Simulation summary

1. a-In–Ga–Zn–O with cation ratio In:Ga:Zn = 1:4:1, O atom (bonded to 1 In, 1 Ga and 1 Zn; 3.59 Å from the defect) at an O vacancy holding one H (charge -1; as H on metal; the missing O was bonded to 1 In, 1 Ga and 1 Zn; nearest metals Ga at 1.5 Å, In at 1.8 Å, Zn at 2.3 Å, In at 3.4 Å and Ga at 3.6 Å): r2SCAN meta-GGA (remark: not checked against measurements; a learned potential made the glass; metals trap two of the electrons, and in HSE06 such forms are almost never as stable as charge +1; without the cell's charged background, about 0.2 eV higher per unit of positive charge; with the core hole its sign may differ) initial-state contribution to the O 1s binding energy shift from the average over O atoms in the defect-free film -0.67 eV, initial-state O 1s core-level binding energy shift relative to the same atom in the defect-free structure -0.15 eV
2. amorphous GaZnO_x (Ga/Zn = 1/2), O atom (bonded to 2 Ga and 1 Zn; 3.80 Å from the defect) at interstitial H (charge -1; as a hydroxyl; nearest metals Zn at 2.4 Å, Zn at 2.6 Å, Zn at 2.6 Å, Zn at 2.6 Å and Zn at 2.7 Å): r2SCAN meta-GGA (remark: not checked against measurements; a learned potential made the glass; metals trap two of the electrons, and in HSE06 such forms are almost never as stable as charge +1; includes a lasting rearrangement of the glass; without the cell's charged background, about 0.2 eV higher per unit of positive charge; with the core hole its sign may differ) initial-state contribution to the O 1s binding energy shift from the average over O atoms in the defect-free film -0.20 eV, initial-state O 1s core-level binding energy shift relative to the same atom in the defect-free structure 0.12 eV
3. amorphous Ga-Zn oxide (Ga:Zn = 1:1), O atom (bonded to 2 Ga and 2 Zn; 3.87 Å from the defect) at interstitial H (charge +1; as a hydroxyl; nearest metals Ga at 2.4 Å, Zn at 2.5 Å, Ga at 2.6 Å, Zn at 3.1 Å and Zn at 3.1 Å): r2SCAN meta-GGA (remark: not checked against measurements; a learned potential made the glass; includes a lasting rearrangement of the glass; without the cell's charged background, about 0.2 eV higher per unit of positive charge; with the core hole its sign may differ) initial-state contribution to the O 1s binding energy shift from the average over O atoms in the defect-free film 0.49 eV, initial-state O 1s core-level binding energy shift relative to the same atom in the defect-free structure 0.01 eV
4. amorphous InGaZnO4, O atom (bonded to 2 Ga and 1 Zn; 2.82 Å from the defect) at an O vacancy holding one H (charge -1; as H on metal; the missing O was bonded to 1 Ga and 3 Zn; nearest metals Zn at 1.6 Å, Zn at 1.8 Å, Ga at 1.9 Å, Zn at 2.0 Å and In at 3.4 Å): r2SCAN meta-GGA (remark: not checked against measurements; a learned potential made the glass; metals trap two of the electrons, and in HSE06 such forms are almost never as stable as charge +1; without the cell's charged background, about 0.2 eV higher per unit of positive charge; with the core hole its sign may differ) initial-state contribution to the O 1s binding energy shift from the average over O atoms in the defect-free film 0.15 eV, initial-state O 1s core-level binding energy shift relative to the same atom in the defect-free structure 0.05 eV